Relaxed structures from a DFT study of interstitial C near the interface of SiO2 on 4H-SiC(1-100)

They can include metastable forms and reference structures, such as a clean host or a free molecule. Learned potentials proposed many of the starting structures, and made any amorphous part.

A periodic cell (C81H4O69Si112, charge +2), relaxed in r2SCAN:
266
Lattice="12.3112 0 0 0 10.0772 0 -0.1149 0.7693 25.09" pbc="T T T"
Si 7.607 5.034 0.191
Si 4.491 5.268 0.18
C 1.456 7.176 0.2
C 4.587 7.183 0.166
H 3.012 10.035 0.175
Si 1.459 5.283 0.297
C 7.611 7.098 0.3
Si 10.731 5.126 0.365
C 10.702 7.019 0.354
C 6.052 4.568 1.038
Si 2.998 2.781 1.112
C 9.127 4.549 1.137
Si 3.006 7.763 1.13
Si 12.274 2.644 1.155
Si 6.069 2.664 1.153
Si 9.159 2.68 1.242
C 12.278 4.534 1.169
C 3.007 4.675 1.184
Si 5.994 7.805 1.21
Si 12.271 7.761 1.179
C 3.015 9.629 1.197
C 12.208 9.636 1.186
C 6.133 9.652 1.194
C 9.171 9.664 1.198
Si 9.267 7.819 1.257
C 1.503 2.086 2.025
C 4.521 2.104 2.006
Si 1.473 0.195 2.052
Si 4.542 0.211 2.055
Si 7.635 0.193 2.128
Si 10.719 0.196 2.12
C 7.609 2.084 2.079
C 10.718 2.087 2.073
Si 6.079 5.21 2.907
Si 9.153 5.209 2.946
C 3.018 7.139 2.915
C 6.094 7.111 2.915
C 9.167 7.11 2.942
C 12.254 7.102 2.932
Si 3.013 5.249 2.955
Si 12.26 5.2 2.957
Si 1.486 2.707 3.825
Si 4.54 2.709 3.817
C 1.484 4.596 3.842
C 4.555 4.598 3.807
C 7.617 4.596 3.809
C 10.701 4.594 3.817
Si 1.482 7.75 3.837
Si 4.542 7.756 3.833
C 1.471 9.637 3.825
C 4.56 9.642 3.822
Si 7.625 2.704 3.854
Si 10.717 2.705 3.852
Si 7.628 7.745 3.851
Si 10.734 7.74 3.856
C 7.641 9.625 3.864
C 10.711 9.624 3.861
Si 3.012 0.187 4.724
Si 6.091 0.189 4.736
Si 12.258 0.188 4.744
C 3.014 2.081 4.705
C 6.083 2.082 4.698
C 9.175 2.081 4.724
C 12.255 2.084 4.713
Si 9.18 0.185 4.76
Si 1.479 5.226 5.63
Si 4.559 5.225 5.604
Si 7.633 5.225 5.612
Si 10.712 5.224 5.615
C 1.483 7.121 5.61
C 4.562 7.121 5.594
C 7.643 7.117 5.602
C 10.717 7.115 5.61
Si 3.014 2.705 6.49
Si 6.096 2.703 6.481
Si 9.184 2.705 6.513
Si 12.25 2.707 6.502
C 3.024 4.594 6.5
C 6.093 4.591 6.472
C 9.179 4.594 6.489
C 12.243 4.596 6.502
Si 3.025 7.742 6.508
Si 6.104 7.745 6.498
Si 9.183 7.745 6.513
Si 12.255 7.744 6.519
C 3.017 9.631 6.492
C 6.104 9.631 6.494
C 9.188 9.631 6.516
C 12.254 9.631 6.507
C 4.56 2.076 7.337
C 1.469 2.079 7.367
C 7.638 2.079 7.362
C 10.725 2.088 7.405
Si 1.479 10.263 7.398
Si 4.561 10.259 7.377
Si 7.646 10.263 7.395
Si 10.727 10.267 7.419
Si 3.03 5.221 8.3
Si 6.098 5.222 8.254
Si 9.187 5.227 8.282
Si 12.239 5.225 8.298
C 3.037 7.116 8.281
C 6.122 7.114 8.255
C 9.19 7.12 8.277
C 12.25 7.118 8.294
Si 1.463 2.697 9.147
Si 4.569 2.702 9.1
Si 7.641 2.705 9.142
C 7.634 4.592 9.106
C 4.574 9.613 9.136
Si 10.73 2.712 9.207
C 1.467 4.587 9.158
C 4.585 4.591 9.176
C 10.707 4.604 9.219
Si 1.491 7.743 9.171
Si 4.599 7.73 9.162
Si 7.654 7.746 9.171
Si 10.71 7.748 9.202
C 1.478 9.629 9.169
C 7.659 9.631 9.158
C 10.736 9.636 9.19
C 3.028 2.045 9.924
C 6.088 2.067 9.969
C 9.175 2.076 10.033
Si 3.038 10.225 10.029
Si 6.108 10.26 10.015
C -0.037 2.098 10.124
Si -0.044 10.272 10.107
Si 9.196 10.271 10.069
Si 1.467 5.234 10.932
Si 7.63 5.232 10.86
C 1.501 7.125 10.941
C 4.646 7.109 10.941
C 7.665 7.13 10.948
Si 4.631 5.216 10.999
Si 10.704 5.256 11.033
C 10.697 7.149 11.004
Si 3.017 2.696 11.627
Si 6.051 2.67 11.728
Si 9.193 2.68 11.81
C 3.016 4.584 11.756
C 9.108 4.556 11.78
Si 3.092 7.694 11.791
Si -0.044 7.768 11.822
Si 6.157 7.795 11.848
C 3.056 9.564 11.807
C 6.122 9.668 11.778
C 6.192 4.545 11.868
C 12.252 4.65 11.937
Si 9.162 7.813 11.891
C -0.035 9.628 11.901
C 9.206 9.69 11.858
Si -0.031 2.755 11.951
C 4.499 2.083 12.593
C 7.587 2.107 12.645
C 1.597 2.046 12.67
C 10.717 2.087 12.733
Si 1.556 10.219 12.712
Si 4.575 10.27 12.668
Si 7.632 10.319 12.697
Si 10.748 10.292 12.816
O 8.69 4.936 13.151
O 3.264 6.921 13.244
O 12.238 7.114 13.323
Si 7.149 4.44 13.532
Si 2.978 5.327 13.468
O 6.369 7.479 13.473
O 8.965 7.549 13.52
Si 0.074 5.516 13.619
H 10.643 2.48 13.758
O 7.292 2.828 13.896
O 2.117 2.519 13.967
Si 3.764 2.766 14.13
H 4.61 9.813 14.071
O 1.549 5.238 14.208
O 1.728 9.71 14.242
O 7.594 9.7 14.21
O 4.005 4.395 14.329
Si 7.644 8.069 14.348
O 10.825 9.839 14.394
O 11.356 5.119 14.794
O 6.675 5.121 14.88
O 4.231 2.05 15.476
Si 1.769 8.982 15.681
O 2.796 7.717 15.764
O 7.652 7.772 15.943
Si 11.195 9.387 15.909
O 0.245 8.505 15.975
O 11.084 3.05 16.341
Si 11.348 4.652 16.335
Si 6.126 5.146 16.391
O 5.101 6.401 16.443
O 9.975 8.61 16.599
Si 4.022 7.52 16.816
O 2.288 10.072 16.782
O 11.492 0.567 16.88
Si 4.22 2.821 16.898
O 2.97 3.842 17.02
O 5.505 3.768 16.962
O 0.457 4.902 17.115
O 10.132 5.361 17.108
O 4.651 9.026 17.069
Si 8.532 8.284 17.235
O 7.423 5.244 17.308
Si 11.724 2.034 17.42
O 0.966 2.396 17.694
Si 3.619 10.144 17.714
Si 1.563 3.905 17.78
O 4.186 1.571 17.933
Si 8.815 5.484 18.026
O 7.823 9.566 17.995
O 3.349 7.091 18.241
O 8.722 7.096 18.364
O 11.035 2.289 18.867
O 8.9 4.345 19.205
O 3.282 9.581 19.208
O 1.891 4.324 19.311
O 9.774 9.806 19.518
Si 8.169 10.151 19.485
Si 3.525 8.016 19.551
O 7.982 1.714 19.775
O 12.176 8.298 19.975
O 5.043 7.819 20.074
Si 8.625 3.169 20.306
Si 11.364 2.238 20.449
Si 11.059 9.409 20.406
O 2.423 7.549 20.622
O 7.264 9.26 20.569
O 11.772 0.711 20.844
Si 1.282 4.394 20.795
O 0.504 5.824 20.945
Si 0.857 7.403 20.938
O 0.222 3.196 20.986
O 9.968 2.729 21.11
Si 6.264 8.051 21.071
O 7.058 6.632 21.264
O 7.809 4.049 21.467
O 10.3 8.705 21.643
O 2.479 4.185 21.907
Si 7.898 5.531 22.094
O 9.432 6.203 22.187
O 0.621 7.957 22.45
O 5.575 8.296 22.549
Si 9.891 7.648 22.683
O 8.229 8.342 23.086
O 2.948 8.938 23.111
Si 2.736 4.516 23.462
Si 1.396 8.79 23.595
Si 4.486 8.893 23.592
O 7.46 5.517 23.684
O 0.751 10.299 23.672
O 4.973 10.457 23.73
O 4.084 5.436 23.753
O 7.632 0.796 23.916
O 10.464 0.831 23.886
O 1.441 5.423 23.884
H 10.654 5.491 24.04
O 10.626 8.093 24.024
C 7.786 8.183 24.178
Si 11.967 1.031 24.555
Si 6.141 1.092 24.58
Si 9.062 1.206 24.614
O 2.847 3.273 24.55
O 5.966 2.703 24.753
O 12.175 2.651 24.759
O 9.035 2.823 24.814

A periodic cell (C81H4O69Si112, charge -1, net moment 1 μB), relaxed in r2SCAN:
266
Lattice="12.3112 0 0 0 10.0772 0 -0.1149 0.7693 25.09" pbc="T T T"
Si 4.496 5.312 0.19
C 1.428 7.214 0.207
C 4.549 7.22 0.217
H 2.999 10.063 0.192
Si 10.664 5.192 0.295
Si 1.429 5.326 0.289
C 10.589 7.091 0.266
C 7.598 7.473 0.446
C 6.033 4.561 1.021
Si 2.974 2.828 1.131
C 9.095 4.534 1.091
C 12.235 4.593 1.149
Si 2.985 7.795 1.131
Si 12.189 7.794 1.101
Si 6.023 2.69 1.166
Si 9.158 2.706 1.244
Si 12.245 2.704 1.15
C 2.98 4.716 1.188
Si 5.997 7.876 1.212
Si 9.188 7.896 1.225
C 2.987 9.666 1.216
C 6.077 9.734 1.249
C 12.185 9.676 1.19
C 9.179 9.756 1.244
Si 1.442 0.231 2.041
C 1.472 2.129 2.032
C 4.476 2.142 2.04
Si 7.616 0.239 2.128
Si 10.705 0.248 2.124
Si 4.512 0.259 2.067
C 7.587 2.122 2.087
C 10.721 2.128 2.095
Si 6.072 5.246 2.853
Si 9.117 5.248 2.869
Si 12.224 5.24 2.924
Si 2.99 5.286 2.947
C 6.058 7.148 2.944
C 12.212 7.141 2.897
C 2.987 7.174 2.931
C 9.151 7.152 2.95
Si 1.46 2.743 3.818
Si 4.515 2.75 3.816
Si 7.606 2.744 3.837
Si 10.7 2.749 3.844
C 1.453 4.633 3.838
C 4.539 4.636 3.803
C 7.6 4.632 3.796
C 10.671 4.633 3.803
Si 1.443 7.781 3.808
Si 4.523 7.782 3.831
Si 7.61 7.767 3.833
Si 10.697 7.764 3.832
C 1.445 9.671 3.829
C 4.532 9.673 3.842
C 7.622 9.656 3.877
C 10.697 9.656 3.873
Si 2.989 0.216 4.718
Si 6.073 0.218 4.726
Si 9.163 0.214 4.748
Si 12.235 0.217 4.738
C 2.987 2.114 4.715
C 6.064 2.113 4.702
C 9.157 2.113 4.726
C 12.236 2.116 4.725
Si 1.458 5.255 5.612
Si 4.546 5.255 5.585
Si 7.619 5.255 5.583
Si 10.692 5.255 5.587
C 7.628 7.146 5.609
C 10.707 7.145 5.611
C 1.459 7.15 5.604
C 4.54 7.15 5.608
Si 2.996 2.732 6.483
Si 6.082 2.73 6.468
Si 9.169 2.731 6.499
Si 12.236 2.734 6.495
C 3.008 4.622 6.497
C 6.081 4.618 6.468
C 9.165 4.62 6.484
C 12.225 4.623 6.5
Si 3.004 7.766 6.498
Si 6.09 7.769 6.487
Si 9.171 7.768 6.499
Si 12.239 7.768 6.508
C 2.999 9.656 6.499
C 6.089 9.657 6.499
C 9.177 9.657 6.52
C 12.242 9.656 6.514
C 4.545 2.101 7.339
C 1.454 2.103 7.376
C 7.625 2.102 7.362
C 10.712 2.111 7.409
Si 1.465 10.285 7.395
Si 4.547 10.281 7.369
Si 7.634 10.285 7.384
Si 10.716 10.289 7.412
Si 6.091 5.243 8.238
Si 3.021 5.241 8.286
Si 9.179 5.247 8.266
Si 12.231 5.245 8.285
C 3.024 7.136 8.285
C 6.113 7.135 8.256
C 9.185 7.14 8.276
C 12.245 7.138 8.296
Si 1.456 2.714 9.145
Si 4.561 2.72 9.092
Si 7.634 2.722 9.131
C 7.627 4.61 9.102
C 4.566 9.632 9.137
Si 10.723 2.728 9.198
C 1.46 4.604 9.157
C 4.579 4.609 9.173
C 10.7 4.62 9.216
Si 4.591 7.747 9.154
Si 1.483 7.758 9.171
Si 7.649 7.763 9.159
Si 10.707 7.764 9.193
C 1.473 9.645 9.175
C 7.654 9.649 9.157
C 10.734 9.653 9.194
C 3.022 2.062 9.931
C 6.081 2.082 9.968
C 9.168 2.091 10.03
Si 3.033 10.241 10.027
Si 6.104 10.275 10.008
C -0.042 2.109 10.129
Si -0.042 10.282 10.111
Si 9.193 10.286 10.062
Si 1.468 5.244 10.927
Si 7.631 5.243 10.85
C 1.5 7.136 10.95
C 4.646 7.121 10.94
C 7.665 7.142 10.939
Si 4.63 5.227 10.989
Si 10.705 5.265 11.024
C 10.7 7.159 10.997
Si 3.016 2.705 11.633
Si 6.05 2.681 11.723
Si 9.193 2.688 11.804
C 3.019 4.596 11.756
C 9.11 4.565 11.775
Si 3.096 7.707 11.79
Si -0.047 7.769 11.83
Si 6.161 7.806 11.841
C 3.063 9.577 11.808
C 6.125 9.679 11.774
Si -0.031 2.757 11.95
C 6.194 4.555 11.865
C -0.056 4.652 11.929
Si 9.166 7.823 11.872
C -0.02 9.632 11.913
C 9.212 9.7 11.852
C 4.501 2.095 12.598
C 7.588 2.113 12.639
C 1.6 2.049 12.685
C 10.716 2.09 12.734
Si 1.575 10.215 12.743
Si 4.582 10.281 12.667
Si 7.638 10.323 12.692
Si 10.759 10.292 12.815
O 8.693 4.939 13.148
O 3.273 6.941 13.247
O 12.209 7.096 13.326
Si 7.152 4.447 13.528
Si 2.991 5.346 13.466
O 6.383 7.484 13.464
O 8.98 7.55 13.496
Si 0.078 5.498 13.614
H 10.642 2.483 13.758
O 7.294 2.833 13.89
O 2.121 2.539 13.977
Si 3.77 2.78 14.143
H 4.628 9.822 14.069
O 1.561 5.26 14.198
O 7.609 9.695 14.201
O 4.012 4.409 14.326
Si 7.667 8.062 14.34
O 1.816 9.698 14.267
O 10.874 9.818 14.379
O 11.396 5.013 14.78
O 6.681 5.123 14.873
O 4.245 2.061 15.479
Si 1.869 8.962 15.723
O 2.884 7.689 15.846
O 7.712 7.736 15.916
O 0.335 8.479 15.947
Si 11.268 9.334 15.887
Si 11.394 4.599 16.347
O 11.085 3.009 16.424
Si 6.19 5.134 16.411
O 5.184 6.395 16.477
O 10.076 8.483 16.518
O 11.532 0.521 16.843
O 2.37 10.043 16.832
Si 4.268 2.81 16.919
O 5.559 3.748 16.949
Si 4.121 7.515 16.915
O 3.031 3.843 17.057
O 0.513 4.855 17.099
O 10.199 5.388 17.054
O 4.741 9.034 17.081
Si 8.629 8.24 17.201
O 7.521 5.181 17.273
Si 11.783 1.962 17.449
O 1.036 2.344 17.601
Si 1.604 3.854 17.791
Si 3.704 10.112 17.785
O 4.246 1.561 17.943
O 8.004 9.577 17.871
Si 8.901 5.45 18.017
O 8.782 7.059 18.331
O 3.535 7.098 18.36
O 11.195 2.141 18.93
O 9.063 4.277 19.126
O 1.879 4.216 19.335
O 3.404 9.559 19.27
Si 8.255 10.092 19.426
O 9.857 9.718 19.543
O 8.105 1.674 19.599
Si 3.745 8.008 19.716
O 0.014 8.322 19.969
Si 8.686 3.095 20.219
O 5.228 7.875 20.238
O 7.248 9.272 20.368
Si 11.406 2.118 20.54
Si 11.072 9.254 20.511
O 2.531 7.533 20.68
Si 1.29 4.349 20.835
O 0.584 5.811 20.933
O 0.252 3.125 21.049
Si 0.949 7.402 20.964
O 11.721 10.676 21.015
O 9.997 2.676 21.088
O 7.755 3.891 21.276
O 6.861 6.362 21.29
Si 6.557 8.025 21.346
O 10.394 8.288 21.564
O 2.493 4.157 21.938
Si 7.778 5.306 22.095
O 9.233 6.056 22.316
O 7.925 8.312 22.448
O 0.681 7.953 22.469
Si 9.376 7.673 22.639
O 5.483 8.252 22.611
O 2.937 9.029 23.171
Si 2.736 4.541 23.486
O 7.317 4.834 23.607
Si 1.394 8.828 23.608
Si 4.485 8.908 23.632
O 0.722 10.33 23.688
O 4.063 5.471 23.769
O 4.955 10.482 23.767
O 7.609 0.858 23.949
O 10.449 0.87 23.891
O 1.428 5.435 23.888
H 10.682 5.518 23.994
O 10.276 8.167 23.956
Si 6.124 1.109 24.609
Si 11.937 1.07 24.558
Si 9.042 1.217 24.631
O 2.834 3.299 24.578
C 7.609 7.317 24.64
O 5.889 2.712 24.789
O 12.163 2.692 24.766
O 9.063 2.835 24.834
Si 7.451 5.609 25.029

A periodic cell (C81H4O69Si112, charge +2), relaxed in r2SCAN:
266
Lattice="12.3112 0 0 0 10.0772 0 -0.1149 0.7693 25.09" pbc="T T T"
Si 7.608 5.227 0.124
Si 4.496 5.276 0.183
C 1.453 7.18 0.207
C 4.59 7.186 0.177
C 7.611 7.27 0.19
H 3.008 10.047 0.193
Si 10.73 5.136 0.349
Si 1.457 5.288 0.297
C 10.694 7.029 0.359
C 6.077 4.601 1.011
Si 6.097 2.689 1.135
Si 12.271 2.654 1.148
Si 2.998 2.792 1.106
C 9.107 4.562 1.087
Si 3.01 7.766 1.135
Si 9.121 2.686 1.2
C 12.276 4.54 1.166
C 3.008 4.681 1.183
Si 6.043 7.794 1.205
Si 12.262 7.758 1.185
C 3.013 9.634 1.212
C 12.212 9.638 1.2
Si 9.23 7.793 1.256
C 6.098 9.65 1.278
C 9.188 9.648 1.277
C 1.501 2.091 2.019
C 4.533 2.119 1.985
C 10.698 2.097 2.04
Si 1.473 0.199 2.063
Si 4.52 0.225 2.095
Si 10.733 0.206 2.148
C 7.605 2.092 2.086
Si 7.63 0.207 2.165
Si 6.082 5.213 2.895
Si 9.147 5.2 2.922
C 3.017 7.144 2.919
C 6.098 7.11 2.919
C 9.158 7.099 2.947
C 12.253 7.105 2.937
Si 12.258 5.202 2.953
Si 3.013 5.254 2.954
Si 1.484 2.713 3.821
Si 4.543 2.72 3.81
Si 10.707 2.712 3.837
C 1.482 4.601 3.841
C 4.556 4.604 3.803
C 7.616 4.597 3.804
C 10.696 4.597 3.808
Si 1.48 7.753 3.841
Si 4.545 7.757 3.833
C 1.469 9.641 3.834
C 4.551 9.648 3.845
Si 7.623 2.713 3.859
Si 7.625 7.739 3.859
Si 10.728 7.739 3.854
C 7.638 9.625 3.884
C 10.714 9.627 3.877
Si 3.007 0.193 4.738
C 3.014 2.087 4.698
C 6.081 2.086 4.698
C 9.174 2.084 4.722
C 12.248 2.088 4.702
Si 6.086 0.194 4.75
Si 9.181 0.189 4.771
Si 12.258 0.192 4.754
Si 1.477 5.231 5.628
Si 4.559 5.23 5.601
Si 7.632 5.229 5.609
Si 10.707 5.228 5.609
C 1.481 7.125 5.612
C 4.561 7.127 5.596
C 7.641 7.12 5.609
C 10.714 7.119 5.61
Si 3.013 2.711 6.487
Si 6.094 2.709 6.482
Si 9.183 2.71 6.513
Si 12.246 2.713 6.496
C 3.024 4.6 6.498
C 6.092 4.596 6.471
C 9.178 4.598 6.487
C 12.239 4.601 6.498
Si 3.023 7.747 6.511
Si 6.102 7.749 6.502
Si 9.182 7.748 6.517
Si 12.253 7.748 6.52
C 3.013 9.636 6.501
C 6.101 9.636 6.503
C 9.187 9.636 6.523
C 12.253 9.636 6.514
C 4.558 2.082 7.336
C 1.466 2.086 7.362
C 7.637 2.084 7.362
C 10.724 2.093 7.404
Si 1.477 10.269 7.404
Si 4.558 10.265 7.383
Si 7.644 10.268 7.4
Si 10.726 10.272 7.424
Si 3.029 5.227 8.299
Si 6.097 5.228 8.254
Si 9.185 5.232 8.282
Si 12.237 5.231 8.296
C 3.035 7.121 8.283
C 6.12 7.12 8.259
C 9.188 7.125 8.28
C 12.248 7.123 8.294
Si 1.461 2.704 9.144
Si 4.568 2.709 9.1
Si 7.64 2.711 9.142
C 7.633 4.598 9.106
C 4.572 9.62 9.14
Si 10.729 2.719 9.206
C 1.466 4.593 9.155
C 4.584 4.597 9.176
C 10.705 4.61 9.217
Si 1.489 7.749 9.172
Si 4.597 7.736 9.165
Si 7.653 7.752 9.174
Si 10.709 7.754 9.205
C 1.476 9.635 9.172
C 7.658 9.637 9.162
C 10.734 9.643 9.193
C 3.026 2.052 9.923
C 6.087 2.073 9.969
C 9.174 2.083 10.032
Si 3.036 10.232 10.031
Si 6.106 10.267 10.018
C -0.038 2.105 10.122
Si -0.045 10.279 10.109
Si 9.195 10.277 10.072
Si 1.466 5.241 10.931
Si 7.629 5.239 10.86
C 1.499 7.132 10.941
C 4.645 7.116 10.944
Si 4.629 5.223 10.999
Si 10.703 5.263 11.033
C 7.663 7.136 10.951
C 10.695 7.156 11.006
Si 3.015 2.704 11.626
Si 6.05 2.679 11.728
Si 9.192 2.688 11.81
C 3.015 4.592 11.754
C 9.107 4.564 11.78
Si 3.091 7.702 11.793
Si -0.045 7.775 11.823
C 3.055 9.572 11.808
C 6.121 9.676 11.781
C 6.191 4.553 11.869
C 12.251 4.658 11.935
Si 6.155 7.803 11.851
Si 9.16 7.82 11.894
C -0.036 9.636 11.901
C 9.205 9.697 11.86
Si -0.032 2.763 11.95
C 4.498 2.09 12.591
C 7.586 2.116 12.645
C 1.596 2.054 12.669
C 10.716 2.095 12.732
Si 1.554 10.227 12.711
Si 4.573 10.278 12.669
Si 7.63 10.328 12.698
Si 10.747 10.301 12.815
O 8.689 4.946 13.15
O 3.262 6.929 13.245
O 12.238 7.121 13.324
Si 7.149 4.45 13.534
Si 2.977 5.335 13.467
O 6.367 7.489 13.477
O 8.962 7.559 13.524
Si 0.073 5.522 13.618
H 10.643 2.488 13.756
O 7.292 2.837 13.896
O 2.117 2.527 13.967
Si 3.764 2.775 14.13
H 4.608 9.823 14.073
O 1.548 5.244 14.207
O 1.725 9.719 14.239
O 7.593 9.712 14.211
O 4.006 4.404 14.325
Si 7.642 8.081 14.352
O 10.825 9.849 14.392
O 11.354 5.122 14.789
O 6.68 5.13 14.884
O 4.237 2.063 15.475
Si 1.768 8.996 15.681
O 2.796 7.733 15.766
O 7.649 7.793 15.948
Si 11.196 9.403 15.909
O 0.245 8.519 15.976
Si 11.341 4.67 16.335
O 11.067 3.071 16.355
Si 6.126 5.164 16.395
O 5.103 6.42 16.438
O 9.976 8.626 16.596
Si 4.023 7.538 16.817
O 2.285 10.094 16.773
O 11.489 0.586 16.873
Si 4.218 2.838 16.896
O 5.5 3.788 16.966
O 2.964 3.856 17.006
O 0.452 4.92 17.112
O 10.126 5.398 17.094
O 4.648 9.045 17.071
Si 8.533 8.311 17.237
O 7.419 5.264 17.317
Si 11.716 2.05 17.424
O 0.959 2.413 17.69
Si 3.612 10.163 17.712
Si 1.559 3.921 17.774
O 4.179 1.59 17.933
Si 8.816 5.514 18.024
O 7.836 9.601 17.992
O 3.353 7.106 18.242
O 8.719 7.123 18.365
O 11.033 2.293 18.875
O 8.922 4.374 19.198
O 3.26 9.6 19.202
O 1.896 4.335 19.304
Si 3.517 8.037 19.55
O 9.775 9.824 19.539
Si 8.177 10.187 19.483
O 7.993 1.752 19.776
O 12.2 8.332 19.959
O 5.036 7.864 20.073
Si 8.633 3.21 20.307
Si 11.067 9.419 20.418
Si 11.364 2.253 20.456
O 2.424 7.558 20.622
O 7.249 9.315 20.561
Si 1.284 4.411 20.786
O 11.767 0.729 20.865
O 0.503 5.838 20.928
Si 0.853 7.418 20.93
O 0.228 3.21 20.982
O 9.972 2.759 21.118
Si 6.268 8.089 21.058
O 7.061 6.675 21.223
O 7.812 4.096 21.456
O 10.353 8.684 21.648
O 2.481 4.203 21.901
Si 7.886 5.586 22.086
O 9.405 6.252 22.218
O 0.624 7.958 22.447
O 5.584 8.33 22.544
Si 9.799 7.72 22.72
O 8.287 8.493 23.065
O 2.943 8.913 23.108
Si 2.736 4.532 23.456
Si 1.391 8.776 23.597
Si 4.471 8.848 23.594
O 7.398 5.561 23.652
O 0.773 10.3 23.68
O 4.082 5.451 23.752
O 4.936 10.436 23.751
O 10.48 0.787 23.912
O 1.438 5.427 23.885
H 10.681 5.498 24.027
O 10.636 8.103 24.033
C 7.766 8.827 24.147
O 7.622 10.344 24.108
O 2.858 3.282 24.542
Si 11.999 1.024 24.571
Si 6.017 1.017 24.705
Si 9.136 1.101 24.724
O 6.066 2.624 24.743
O 12.166 2.649 24.752
O 8.891 2.691 24.791
